DFT results

H_i near the SiO₂/GaN interface, both polar faces of GaN, 1.5 Å into the amorphous SiO2 from interface 1, the Ga face, (0001), of GaN against SiO2, bonded to 1 O at charge +1, bonded to 1 Ga at charge -1, Fermi level at the VBM of GaN, against H2 molecules; HISS (remark: one site in one model; the H stays a proton, with its electrons on the stack's own atoms; not checked against measurements); E_f (q = 0): 0.29 eV